First-principles data

r2SCAN, against HSE06's band edges gives a P_{Se} center in tetragonal ZnBeSe₂ in No. 122 a height of P's acceptor level above the valence-band top of 0.77 eV and a defect's deepest level, from the nearer band edge of 0.77 eV.
r2SCAN, against HSE06's band edges gives a P_{Se} center in chalcopyrite CuBSe₂ in No. 122 a height of P's acceptor level above the valence-band top of 0.72 eV and a defect's deepest level, from the nearer band edge of 0.72 eV.